| formula | symmetry | method | mean atoms-in-molecules (AIM) basin volume for Sc [Å3] | mean atoms-in-molecules (AIM) basin volume for S [Å3] | mean atoms-in-molecules (AIM) basin volume for Br [Å3] |
|---|---|---|---|---|---|
| ScSBr | Pmmn | r2SCAN+rVV10 | 10.1 | 28.8 | 37.1 |